Task: estimate the r2SCAN+rVV10 result for the band of the C-C stretch of CH3 bonded to C (mixed with the N-C stretch of CH3 bonded to N; the higher in wavenumber of 2 such; one mode per cell) at the reacting site before the step O-H* + O-Hf(NEtMe)3* → (O)2Hf(NEtMe)2* + HNEtMe (earlier: Hf(NEtMe)4 binds at O-H and loses NEtMe as HNEtMe) on a-SiO2 surface at a coverage of 4.1 OH/nm² (computational cell 1.5 nm² in area) (remark: not checked against measurements; one small patch, and a learned potential made the glass).
Answer: infrared intensity (per cell, field normal to the surface) 2.7 km/mol

Q: What does PBEsol give for boron arsenide (BAs) (space group F-43m) (under [210] uniaxial tensile stress) (remark: not checked against measurements)?
A: The engineering tensile strain at the peak stress is 22.5 %.